[SCAN] RaMnTeO6 in P312, at 6 GPa: electron band mass = 0.98 mₑ
[HSE06] CaFeC in P4/nmm: computed Eg = 0.00 eV